* Zr₂AlSi₂(031) slab (space group Immm, #71): r2SCAN E_surf 1.6 J m⁻²
* L12 LuAl3 (space group Pm-3m), (111) surface: r2SCAN E_surf 1.4 J m⁻²